DFT results

HSE06 hybrid DFT gives N_{i} in beta-gallium oxide (charge +1, spin 1, about Cs symmetry, nucleus: N with 1 O at 1.22 Å and 2 Ga at 2.04 to 2.05 Å, part of the defect and with the most spin) a nitrogen-14 hyperfine interaction tensor eigenvalue closest to zero of -15.0 MHz, a ¹⁴N HFC principal value Aii (second largest in magnitude) of 21.8 MHz, a principal ¹⁴N hyperfine coupling constant of largest magnitude of 41.9 MHz and a core spin-polarisation contribution to the ¹⁴N Fermi contact term of -29.9 MHz.

HSE06 hybrid DFT gives Si_{N} in w-aluminum nitride (charge +2, spin 3/2, about C3v symmetry, nucleus: N with 4 Al at 1.84 to 1.91 Å, 3.17 Å from the atom with the most spin, mean of 6 alike) a nitrogen-14 hyperfine interaction tensor eigenvalue closest to zero of 1.94 MHz, a ¹⁴N HFC principal value Aii (second largest in magnitude) of 1.96 MHz, a principal ¹⁴N hyperfine coupling constant of largest magnitude of 5.66 MHz and a core spin-polarisation contribution to the ¹⁴N Fermi contact term of -1.10 MHz.

HSE06 hybrid DFT predicts that P on Si's site next to a vacancy of N in β-Si3N4 (P63/m) (charge -3, spin 1/2, on the N site with 3 Si at a mean 1.74 Å, about Cs symmetry, nucleus: N with 2 Si at 1.62 to 1.63 Å, 2.51 Å from the atom with the most spin, mean of 2 alike) (remark: its atoms moved far from the named sites) has a nitrogen-14 hyperfine interaction tensor eigenvalue closest to zero of 7.10 MHz, a ¹⁴N HFC principal value Aii (second largest in magnitude) of 7.19 MHz, a principal ¹⁴N hyperfine coupling constant of largest magnitude of 12.8 MHz and a core spin-polarisation contribution to the ¹⁴N Fermi contact term of -1.56 MHz.

HSE06 hybrid DFT predicts that Na_{Ga} in wurtzite gallium nitride (charge +1, spin 3/2, about C3v symmetry, nucleus: N with 3 Ga at 1.90 to 1.91 Å and 1 Na at 2.22 Å, 3.55 Å from the atom with the most spin) has a nitrogen-14 hyperfine interaction tensor eigenvalue closest to zero of 1.58 MHz, a ¹⁴N HFC principal value Aii (second largest in magnitude) of 1.58 MHz, a principal ¹⁴N hyperfine coupling constant of largest magnitude of 13.0 MHz and a core spin-polarisation contribution to the ¹⁴N Fermi contact term of -4.14 MHz.

HSE06 hybrid DFT predicts that B on Si's site next to N on O's site in α-quartz SiO2 (P3221) (charge +1, spin 1/2, about C1 symmetry, nucleus: N with 1 O at 1.33 Å, 1 B at 1.54 Å and 1 Si at 1.89 Å, part of the defect and with the most spin) has a nitrogen-14 hyperfine interaction tensor eigenvalue closest to zero of -1.35 MHz, a ¹⁴N HFC principal value Aii (second largest in magnitude) of -2.71 MHz, a principal ¹⁴N hyperfine coupling constant of largest magnitude of 109 MHz and a core spin-polarisation contribution to the ¹⁴N Fermi contact term of -37.0 MHz.

HSE06 hybrid DFT predicts that Al on Ga's site next to N on O's site in InGaZnO4 (P2/m) (Ga and Zn ordered in rows, charge +2, spin 1/2, on the O site with 2 Ga and 2 Zn at a mean 1.99 Å, about Cs symmetry, nucleus: N with 1 O at 1.37 Å, 1 Al at 1.85 Å and 2 Zn at 2.11 to 2.12 Å, part of the defect and with the most spin) has a nitrogen-14 hyperfine interaction tensor eigenvalue closest to zero of -9.57 MHz, a ¹⁴N HFC principal value Aii (second largest in magnitude) of -11.0 MHz, a principal ¹⁴N hyperfine coupling constant of largest magnitude of 74.4 MHz and a core spin-polarisation contribution to the ¹⁴N Fermi contact term of -27.6 MHz.

HSE06 hybrid DFT gives Cu_{Si} in disilicon dinitride oxide (No. 36) (charge -1, spin 1, about C1 symmetry, nucleus: N with 2 Si at 1.68 to 1.69 Å and 1 Cu at 1.91 Å, 1.91 Å from the atom with the most spin) a nitrogen-14 hyperfine interaction tensor eigenvalue closest to zero of 19.1 MHz, a ¹⁴N HFC principal value Aii (second largest in magnitude) of 19.7 MHz, a principal ¹⁴N hyperfine coupling constant of largest magnitude of 36.8 MHz and a core spin-polarisation contribution to the ¹⁴N Fermi contact term of -5.33 MHz.

HSE06 hybrid DFT predicts that a vacancy of B in h-BN (P63/mmc) (at the measured lattice, charge -1, spin 1, about D3h symmetry, nucleus: N with 2 B at 1.40 Å, with the most spin, mean of 3 alike) has a nitrogen-14 hyperfine interaction tensor eigenvalue closest to zero of 40.2 MHz, a ¹⁴N HFC principal value Aii (second largest in magnitude) of 41.8 MHz, a principal ¹⁴N hyperfine coupling constant of largest magnitude of 84.9 MHz and a core spin-polarisation contribution to the ¹⁴N Fermi contact term of -14.4 MHz.

HSE06 hybrid DFT gives Ge on In's site next to N on O's site in bixbyite In2O3 (Ia-3) (charge +1, spin 1/2, on the In site with 6 O at a mean 2.18 Å, about C1 symmetry, nucleus: N with 1 Ge at 1.96 Å and 3 In at 2.21 to 2.50 Å, part of the defect and with the most spin) (remark: this charge is never the stable one) a nitrogen-14 hyperfine interaction tensor eigenvalue closest to zero of -11.1 MHz, a ¹⁴N HFC principal value Aii (second largest in magnitude) of -11.5 MHz, a principal ¹⁴N hyperfine coupling constant of largest magnitude of 100 MHz and a core spin-polarisation contribution to the ¹⁴N Fermi contact term of -38.7 MHz.

HSE06 hybrid DFT predicts that interstitial N next to interstitial N in 4H-SiC (P63mc) (4H polytype, charge -1, spin 1/2, about C1 symmetry, nucleus: N with 1 C at 1.40 Å and 2 Si at 1.68 to 1.76 Å, part of the defect, 2.17 Å from the atom with the most spin) (remark: this charge is never the stable one) has a nitrogen-14 hyperfine interaction tensor eigenvalue closest to zero of -1.06 MHz, a ¹⁴N HFC principal value Aii (second largest in magnitude) of -1.58 MHz, a principal ¹⁴N hyperfine coupling constant of largest magnitude of 9.59 MHz and a core spin-polarisation contribution to the ¹⁴N Fermi contact term of -3.70 MHz.

HSE06 hybrid DFT gives N on O's site in MgO (Fm-3m) (charge +2, spin 1/2, about C2v symmetry, nucleus: N with 1 O at 1.46 Å and 4 Mg at 1.98 to 2.33 Å, part of the defect and with the most spin) (remark: this charge is never the stable one) a nitrogen-14 hyperfine interaction tensor eigenvalue closest to zero of -14.8 MHz, a ¹⁴N HFC principal value Aii (second largest in magnitude) of -15.7 MHz, a principal ¹⁴N hyperfine coupling constant of largest magnitude of 98.5 MHz and a core spin-polarisation contribution to the ¹⁴N Fermi contact term of -37.3 MHz.